Computed values

gallium phosphide, start: r²SCAN | GW (G₀W₀@r²SCAN) | calculated band gap: 2.4 eV [expt.: band gap = 2.3 eV (zincblende, 300 K)]